Q: What does r²SCAN give for Tl3PbNi4O14 [Pmma, orthorhombic] (remark: the magnetic order is undecided)?
A: The largest atomic moment is 0.69 μB, the magnetisation is 0.05 T, the size of the spin polarisation at Fermi level is 100 % and the lead of parallel spins over the best other order is 1 meV per magnetic atom.

Q: What does optB86b-vdW give for Ba4BiSbTe [I212121, orthorhombic]?
A: The density is 5.88 g/cm³ and the energy above competing phases is 1 meV/atom.

Q: What does HSE give for LaPtSb [F-43m, cubic]?
A: The calculated least direct gap is 0.78 eV.

Task: estimate the r2SCAN+rVV10 result for BiSeO2 [P1, triclinic].
Answer: formation energy -1.0 eV/atom

Q: What does r²SCAN give for rock-salt RbI [Fm-3m, cubic]?
A: The formation energy is -1.7 eV/atom.
In experiments on it, the formation enthalpy is -333.9 kJ/mol (B1, 298.15 K).

Q: What does r²SCAN give for Ca2Ni2O5 [Pbam]?
A: The bulk modulus is 137 GPa.

Task: estimate the r²SCAN result for SrZn2AsP [P2/m, monoclinic].
Answer: formation energy -0.8 eV/atom

Q: What does r²SCAN give for Nb8Fe7IrSb8 [Imm2, orthorhombic] (remark: the magnetic order is undecided)?
A: The largest atomic moment is 1.37 μB, the magnetisation is 0.03 T and the size of the spin polarisation at Fermi level is 37 %.

Task: estimate the GGA-PBEsol result for RbRh2F6 [Fd-3m, cubic].
Answer: formation energy -1.7 eV/atom

Q: What does r²SCAN give for Au5BO4 [P21/c]?
A: The formation energy is -0.6 eV/atom.

Task: estimate the r2SCAN+rVV10 result for In2SnO4 [P21/c, monoclinic].
Answer: density 6.52 g/cm³, energy above competing phases 40 meV/atom and cohesive energy 4.62 eV/atom

Q: What does r2SCAN+DMFT at 600 K, paramagnetic give for Sr7Tc8O24 [P-4m2, tetragonal] (double counting: following, bands: r2scan, kelvin: 600)?
A: The paramagnet's gap by DMFT is 0.0 eV, the lasting local moment by DMFT is 1.91 μB and the instantaneous local moment by DMFT is 2.4 μB.

Q: What does r2SCAN+U give for MnTiIrO6 [P42nm, tetragonal]?
A: The largest atomic moment is 2.71 μB, the magnetisation is 0.25 T and the lead of parallel spins over the best other order is 37 meV per magnetic atom.

Task: estimate the r²SCAN result for Ru4O9 [C2/c].
Answer: formation energy -1.1 eV/atom

Q: What does r2SCAN+U+rVV10 give for CrMoF7 [C2221]?
A: The largest atomic moment is 2.38 μB, the magnetisation is 0.00 T and the lead of parallel spins over the best other order is -19 meV per magnetic atom.

Task: estimate the r2SCAN+DMFT at 600 K, paramagnetic result for Sr7LaSc2V6O24 [C2/m, monoclinic] (double counting: following, bands: r2scan, kelvin: 600).
Answer: paramagnet's gap by DMFT 0.0 eV, paramagnet's largest lasting local moment along one axis by DMFT 1.02 μB and largest instantaneous local moment along one axis by DMFT 1.65 μB

Q: What does r²SCAN give for Be2SiO4 [Pc]?
A: The density is 3.00 g/cm³, the energy above competing phases is 75 meV/atom and the cohesive energy is 6.31 eV/atom.
As measured, Be2SiO4 (R-3) has a density of 2.99 g/cm³.

Q: What does r²SCAN give for YMo2N5 [P-1, triclinic] (remark: the magnetic order is undecided)?
A: The largest atomic moment is 0.18 μB, the magnetisation is 0.01 T, the size of the spin polarisation at Fermi level is 37 % and the lead of parallel spins over the best other order is 4 meV per magnetic atom.

Q: What does r²SCAN give for SrVN2 [P4/nmm]?
A: The net magnetic moment is 0.0 μB/atom.

Task: estimate the r2SCAN+U result for NiSiO4 [Cmcm, orthorhombic].
Answer: calculated band gap 0.0 eV

Task: estimate the HSE result for Ca3NbO5 [P21/c, monoclinic].
Answer: calculated least direct gap 2.08 eV and density 4.13 g/cm³

Task: estimate the r²SCAN result for Y5In3 [P63/mcm, hexagonal].
Answer: volume 29 Å³/atom

Task: estimate the r²SCAN result for Co5Ni3 [Pm-3m, cubic].
Answer: calculated band gap 0.0 eV

Q: What does r²SCAN give for HfTiWAu [P4/nmm, tetragonal]?
A: The formation energy is -0.2 eV/atom.

Q: What does r²SCAN give for LaSc3O6 [P63/mmc, hexagonal]?
A: The net magnetic moment is 0.0 μB/atom.

Q: What does r²SCAN give for Tl2CaO2 [Cm] (no spin)?
A: The volume is 18 Å³/atom.

Task: estimate the r²SCAN result for LiSiBO4 [Pc].
Answer: shear modulus 79 GPa and Young's modulus 187 GPa

Task: estimate the r²SCAN result for MnCoIrSi [P4/nmm, tetragonal].
Answer: volume 12 Å³/atom

Task: estimate the r2SCAN+rVV10 result for Mo5O14Cl2 [Cm].
Answer: calculated band gap 2.0 eV

Q: What does HSE give for MgV2O3 [C2/m, monoclinic]?
A: The formation energy is -2.6 eV/atom.

Task: estimate the r²SCAN result for the (110) face of Mo6Co5Si7 [C2/m, monoclinic] (no spin).
Answer: surface energy 2.6 J/m2

Q: What does r²SCAN give for BaMoAgP3 [P4/mmm, tetragonal]?
A: The net magnetic moment is 0.0 μB/atom.